Calculated properties

Calculations on AlAs2O6 in P63 with DFT-r2SCAN yield an ion-clamped dielectric constant (r²SCAN) of 3.05. Calculations on calcium magnesium nitride in P-3m1 with DFT-r2SCAN yield an ion-clamped dielectric constant (r²SCAN) of 5.16. Calculations on ordered Hg0.5Cd0.5BeTe2 in I-4 with DFT-r2SCAN yield an ion-clamped dielectric constant (r²SCAN) of 8.39. With DFT-r2SCAN, we obtain for WSi2P4 in R3m an ion-clamped dielectric constant (r²SCAN) of 12.00.